First-principles data

1. Si(111), with one Cl on each top Si atom, etch step F(g) → F (on the site's own Si), with none of the surface's bonds parted (the first reaction of F• near the Si-Si back bond of (*Si)3SiCl), 1.15 nm² cell: HSE06-D3(BJ)//r2SCAN+rVV10 (remark: not checked against measurements; the gas has taken charge in one state, which semilocal DFT tends to put too low) adsorption energy before reaction (negative if bound) -0.26 eV
2. α-cristobalite SiO2(101) with 4.9 single silanols per nm², reaction Zn-O-H* + Zr(NMe2)4 → Zn-O-Zr(NMe2)3* + HNMe2 (next cycle's ligand exchange; following O-H* + ZnMe2 → O-ZnMe* + CH4 and then O-ZnMe* + H2O → O-Zn(OH)* + CH4; the grafted Zn is bonded to one O and one OH of the surface), 1.63 nm² cell: HSE06-D3(BJ)//r2SCAN+rVV10 (remark: not checked against measurements) adsorption energy before reaction (negative if bound) -1.89 eV, reaction energy (from the separated reactants to the separated products) -1.60 eV, reaction energy (from the separated reactants to the adsorbed products, before desorption) -2.84 eV, desorption energy of the gaseous product 1.24 eV